Calculated properties

Crystal  Symmetry  System  Theory  Result
tetragonal AuLa2Ni4Sb3  P-4m2, No. 115  Cd replacing Au (Cd_Au), substituted fraction x = 1/4  r2SCAN  substitution energy 0.27 eV
monoclinic CN7Nb3Ti5  Cm, No. 8  -  r2SCAN  density of states within about 0.4 eV of the Fermi level 0.401 states/eV per atom